First-principles data

At the HSE06 on r2SCAN geometries level, gallium on the silicon sublattice at the Si-core 90° Shockley partial dislocation in SiC [F$\bar{4}$3m] (Burgers vector 1/6⟨112⟩, line along ⟨110⟩, glide plane (111), core structure: glide set, with the double-period reconstruction, one defect per 12.3 Å of line) (remark: not checked against measurements) shows a thermodynamically stable defect charge state at the core, midgap Fermi level of 1 e, a thermodynamically stable defect charge state in bulk, midgap Fermi level of -1 e, a charge transition level ε(+1/-1) at the dislocation core, relative to the bulk VBM of 1.38 eV and a Fermi level above the bulk VBM at which the defect in the bulk changes between charge states 0 and -1 of 0.25 eV.